Ta2Ni(110) (I4/mcm) on a HfO2(001) (P4_2/nmc) substrate was studied in r²SCAN+rVV10 (remark: this method failed a lab check: work of separation), where its work of separation equals 2.99 J/m². PbTi3O7(100) (P2_1/m) on a GeTe(110) (Fm-3m) substrate was studied in r²SCAN+rVV10, where its work of separation equals 0.244 J/m², its shortest distance across equals 3.38 Å and its interface dipole equals 0.00682 eV. Within r²SCAN+rVV10, ZnGa2O4(111) (Fd-3m) on a 6H SiC(0001)B substrate is found to have a work of separation of 3.32 J/m², a shortest distance across of 1.68 Å and an interface dipole of -2.93 eV. Ta2O5(111) (C2/c) on a HfO2(100) (Pca2_1) substrate, coincidence cell 2 was studied in r²SCAN+rVV10, where its work of separation equals 1.76 J/m², its shortest distance across equals 2.05 Å and its interface dipole equals 0.195 eV. Sr3Sn2O7(100) (Cmcm) on a Si3Ge(210) (P-4m2) [diamond structure (310)] substrate was studied in r²SCAN+rVV10, where its work of separation equals 1.04 J/m², its shortest distance across equals 1.66 Å and its interface dipole equals -3.35 eV. AgGaS2(110) (I-42d) on an YOF(0001) (R-3m) substrate was studied in r²SCAN+rVV10, where its work of separation equals 0.392 J/m², its shortest distance across equals 1.87 Å and its interface dipole equals 1.24 eV. Within r²SCAN+rVV10, Ta2C(0001) (P-3m1) on a Sr3Ti2O7(001) (I4/mmm) substrate (remark: this method failed a lab check: work of separation) is found to have a work of separation of 1.36 J/m². Within r²SCAN+rVV10, Fm-3m Th(100) on Pm-3m ThTe(110), fit 3 is found to have a work of separation of 1.79 J/m², a shortest distance across of 3.13 Å and a contact potential of 0.935 eV. Within r²SCAN+rVV10, MgTiO3(01-12) (R-3) on a SrCu2O2(100) (I4_1/amd) substrate is found to have a work of separation of 1.81 J/m², a shortest distance across of 1.87 Å and an interface dipole of 0.964 eV. Within r²SCAN+rVV10, AuSn4(001) (Ccce) on a BaAu2P4(011) (Fddd) substrate (remark: this method failed a lab check: work of separation) is found to have a work of separation of 1.16 J/m². Within r²SCAN+rVV10, NiSi(001) (Pnma) on a Ni2Si(100) (Pnma) substrate is found to have a work of separation of 3.57 J/m², a shortest distance across of 2.17 Å and a contact potential of -0.00464 eV. Within r²SCAN+rVV10, Fm-3m Al(111) on F-43m CdSe(110) (remark: this method failed a lab check: work of separation) is found to have a work of separation of 0.601 J/m². Within r²SCAN+rVV10, LiC(101) (Immm) on a Li2S(110) (Fm-3m) substrate is found to have a work of separation of 0.494 J/m², a shortest distance across of 2.31 Å and an interface dipole of -1.26 eV. Within r²SCAN+rVV10, Cc Ga2Se3(010) on F-43m ZnSe(110) is found to have a work of separation of 0.997 J/m², a shortest distance across of 2.42 Å and an interface dipole of -0.385 eV. Within r²SCAN+rVV10, Co(0001) on ZrSiO4(101) (zircon structure) (remark: this method failed a lab check: a work of adhesion's change between two substrates) is found to have a work of separation of 1.34 J/m², a work of adhesion (at most twice the metal's surface energy) of 1.34 J/m² and a contact angle of 118 degrees. Within r²SCAN+rVV10, C2/c GdNbO4(010) on C2/c Nb2O5(111) is found to have a work of separation of 1.03 J/m², a shortest distance across of 2.08 Å and an interface dipole of -0.110 eV. Within r²SCAN+rVV10, TiAlN2(001) (P4/mmm) [rock salt (100)] on a Ca(100) (Fm-3m) substrate is found to have a work of separation of 0.841 J/m², a shortest distance across of 2.79 Å and a contact potential of -1.20 eV. Within r²SCAN+rVV10, Fm-3m Al(100) on Cmcm CaTi2O4(001) is found to have a work of separation of 1.50 J/m², a shortest distance across of 1.80 Å and a contact potential of 1.55 eV. R-3 CaPdF6(01-12) on P-43m Cu3TaSe4(110) was studied in r²SCAN+rVV10, where its work of separation equals 0.593 J/m², its shortest distance across equals 1.89 Å and its interface dipole equals 1.86 eV. KPrO2(0001) (R-3m) on a SnO2(100) (P4_2/mnm) substrate was studied in r²SCAN+rVV10, where its work of separation equals 0.522 J/m², its shortest distance across equals 2.79 Å and its interface dipole equals -3.93 eV. Within r²SCAN+rVV10, TaN(100) (Fm-3m) on a TiC(100) (Fm-3m) substrate is found to have a work of separation of 4.39 J/m², a shortest distance across of 2.16 Å and a contact potential of -1.38 eV. Within r²SCAN+rVV10, SrTiO3(100) (Pm-3m) on a ZrO2(001) (P4_2/nmc) substrate is found to have a work of separation of 1.68 J/m², a shortest distance across of 1.92 Å and an interface dipole of -0.746 eV. PtO2(100) (Pnnm) on a SnO2(110) (P4_2/mnm) substrate, coincidence cell 3 was studied in r²SCAN+rVV10, where its work of separation equals 1.91 J/m², its shortest distance across equals 2.00 Å and its interface dipole equals -0.0545 eV. CdS(110) (F-43m) on a CdSnAs2(100) (I-42d) substrate, coincidence cell 2 was studied in r²SCAN+rVV10, where its work of separation equals 0.498 J/m², its shortest distance across equals 2.49 Å and its interface dipole equals 0.689 eV. LaN(100) (Fm-3m) on a Ta3N5(110) (Cmcm) substrate was studied in r²SCAN+rVV10, where its work of separation equals 1.63 J/m², its shortest distance across equals 2.02 Å and its interface dipole equals -2.64 eV. Within r²SCAN+rVV10, Mn3Ga(001) (I4/mmm) on a LaMg2(100) (Fd-3m) substrate is found to have a work of separation of 2.15 J/m², a shortest distance across of 2.65 Å and a contact potential of 1.24 eV. SrNbO3(010) (Pnma) on an Ag(100) (Fm-3m) substrate was studied in r²SCAN+rVV10, where its work of separation equals 1.35 J/m², its shortest distance across equals 2.52 Å and its contact potential equals -2.27 eV. Within r²SCAN+rVV10, Al(100) (Fm-3m) on a Gd2O3(110) (Ia-3) substrate, coincidence cell 2 (remark: this method failed a lab check: work of separation) is found to have a work of separation of 1.27 J/m². ZrN(100) (Fm-3m) on a K2PtS2(001) (Immm) substrate was studied in r²SCAN+rVV10 (remark: this method failed a lab check: work of separation), where its work of separation equals 0.464 J/m². P63/mmc Zr(0001) on P63/mmc ScAl3C3(10-10) was studied in r²SCAN+rVV10 (remark: this method failed a lab check: work of separation), where its work of separation equals 2.01 J/m². Within r²SCAN+rVV10, SrMg2Bi2(0001) (P-3m1) on an Al5C3N(0001) (P6_3/mmc) substrate is found to have a work of separation of 0.640 J/m², a shortest distance across of 2.39 Å and an interface dipole of 0.763 eV. Ge2Sb2Te5(0001) (P-3m1) on a PbF2(111) (Fm-3m) substrate was studied in r²SCAN+rVV10, where its work of separation equals 0.348 J/m², its shortest distance across equals 3.55 Å and its interface dipole equals -0.0130 eV.